Calculated properties

We ran HSE06 on the (0001) surface of In7Mg2 in P-31m (14.6 Å film) (remark: doubtful: it includes the strain energy of another functional's geometry) and found that its surface energy is 0.5 J/m2.
We ran vdW-DF2 on the neutral oxygen interstitial (O_{i}) in Co3VSi5 in I-4m2 (36-atom cell) and found that its density of states within about 0.4 eV of the Fermi level is 0.329 states/eV per atom.